With GGA-PBE, we obtain for AgIn in Pm-3m, #221 a density of states N(E) averaged over approximately EF ± 0.2 eV of 0.395 states/eV per atom, a Fermi velocity averaged over the Fermi surface of 12.10 10⁵ m/s and a ΔE (vs. P4mm phase) of 22.05 meV per atom.